Simulation summary

Ge1 O1 Zr3 [Cmcm, No. 63] was studied in DFT-r2SCAN, where its CIELAB lightness L* equals 77, its a* (CIELAB colour) equals -4, its colour coordinate b* equals 6 and its CIELAB chroma C* equals 7.